First-principles data

According to r²SCAN, decohesion at a (100) layer of germanium atoms substituting for copper in cubic copper (Cu) (Fm-3m) (3.92 Ge per nm² or 1 per 4 primitive cells of the plane, neutral cell, cut between atomic planes 1.79 Å apart) has an energy per unit area to pull the two half-crystals rigidly apart by 0.25 Å of 0.263 J/m², an energy per unit area to pull the two half-crystals rigidly apart by 0.45 Å of 0.644 J/m², an energy per unit area to pull the two half-crystals rigidly apart by 0.53 Å of 0.810 J/m², an energy per unit area to pull the two half-crystals rigidly apart by 0.65 Å of 1.058 J/m², an energy per unit area to pull the two half-crystals rigidly apart by 0.9 Å of 1.537 J/m² and an energy per unit area to pull the two half-crystals rigidly apart by 1.4 Å of 2.237 J/m².

At the r²SCAN level, cleavage through a sheet of V on Ru sites in the (0001) plane of Ru (P63/mmc) (3.95 V per nm² or 1 per 4 primitive cells of the plane, neutral cell, cut between atomic planes 2.13 Å apart) (remark: r2SCAN probably overstates the clean faces' magnetism) shows an energy per unit area to pull the two half-crystals rigidly apart by 0.25 Å of 0.470 J/m², an energy per unit area to pull the two half-crystals rigidly apart by 0.45 Å of 1.201 J/m², an energy per unit area to pull the two half-crystals rigidly apart by 0.54 Å of 1.555 J/m², an energy per unit area to pull the two half-crystals rigidly apart by 0.65 Å of 1.988 J/m², an energy per unit area to pull the two half-crystals rigidly apart by 0.9 Å of 2.912 J/m² and an energy per unit area to pull the two half-crystals rigidly apart by 1.4 Å of 4.312 J/m².

According to r²SCAN, decohesion at a (111) layer of indium atoms substituting for iridium in cubic iridium (Ir) (Fm-3m) (3.91 In per nm² or 1 per 4 primitive cells of the plane, neutral cell, cut between atomic planes 2.22 Å apart) has an unrelaxed cleavage energy at full separation of 4.567 J/m².